Calculated properties

SrAg2Al in R-3m
functional: MS-PBEl
DOS near EF (about ±0.2 eV): 0.473 states/eV per atom
mean Fermi speed: 7.530 10⁵ m/s